{"formula": "hexagonal-diamond germanium", "sg": "P6_3/mmc", "case": "substitutional Co dopant, substituted fraction x = 1/48", "xc": "PET-OMat-S (machine-learned potential)", "substitutional energy [eV]": 1.73}
{"formula": "CaPt3B", "sg": "P4mm", "case": "S-on-B substitution, substituted fraction x = 1/8", "xc": "mBEEF", "remark": "doubtful: it includes the strain energy of another functional's geometry", "substitutional energy [eV]": 0.13}